DFT results

| formula | space group | theory | remark | formation energy from the elements [eV atom⁻¹] |
|---|---|---|---|---|
| TiHfCa2O6 | I4/m | LAK | doubtful: it includes the strain energy of another functional's geometry | -3.59 |
| VCr3MgSe8 | R3m | PBEsol | - | -0.61 |
| Ti2ZrHfO8 | Cm | r2SCAN+rVV10 | doubtful: it includes the strain energy of another functional's geometry | -3.60 |
| LuMgSn2 | P4/nmm | optB88-vdW | doubtful: it includes the strain energy of another functional's geometry | -0.40 |
| CO2 | P42/mnm | mBEEF | doubtful: it includes the strain energy of another functional's geometry | -1.43 |
| ScYCs2O4 | P-3m1 | LDA | doubtful: it includes the strain energy of another functional's geometry | -2.94 |
| MoZr4Ge3 | I4/mcm | PET-MAD-S 1.6 (machine-learned potential) | - | -0.76 |
| ZnLi2GeSe4 | Pmn21 | PET-OMAD-S (machine-learned potential) | - | -0.75 |
| In6GaAlN6Sb2 | Cm | SG4 | doubtful: it includes the strain energy of another functional's geometry | 0.12 |
| CdCu7 | Fm-3m | LDA | - | 0.07 |
| ZrHfS3Se | Cm | r2SCAN+D3(BJ) | - | -1.80 |
| PdNb3Ta2 | Cmmm | MACE-MPA-0 (machine-learned potential) | - | -0.09 |
| Pb2AgPdCa | I-4m2 | HSE06 | doubtful: it includes the strain energy of another functional's geometry | -0.30 |
| InB3AsSb3 | Amm2 | MACE-MPA-0 (machine-learned potential) | - | 0.37 |
| TaK2I6 | Fm-3m | r2SCAN | - | -1.15 |
| Cd7Se5Te2 | R3m | WC | doubtful: it includes the strain energy of another functional's geometry | -0.41 |